Simulation summary

Calculations on Ba2TiSnO6 in P4/mmm, #123 with rVV10 yield a Hill shear modulus of 97.08 GPa and a Hill Young's modulus EH of 239.9 GPa.

Calculations on CaTiO2Te in P4/mmm, #123 with GW (G0W0 from PBE) yield a calculated smallest direct gap of 1.607 eV.

Calculations on ScGaAlN3 in I4mm, #107 (-3% biaxial strain in the (001) plane, other dimensions held) with revPBE yield a reciprocal of the direction-averaged inverse hole effective mass of 0.313 mₑ, a strain energy of 31.00 meV/atom and a mean in-plane stress σ∥ (positive = tensile) of -17.04 GPa.

With vdW-DF2, we obtain for ZnSiN2 in R-3m a ΘD (elastic) of 523.0 K.

With DFT-r2SCAN, we obtain for TiReGe in P-62m a formation energy per atom of -0.53 eV atom⁻¹.

Calculations on ordered Mg0.25Zn0.75Te in I-42m, #121 with PET-MAD-S 1.6 (machine-learned potential) yield a volume per atom of 29.7 Å³ per atom.

With vdW-DF2, we obtain for InGa2B3N6 in P3m1, #156 a calculated smallest direct gap of 0.744 eV.

Calculations on LiAgF2 in I-42d, #122 with DFT-PBE (remark: without LO-TO splitting) yield a highest Γ-point phonon frequency of 455 cm-1.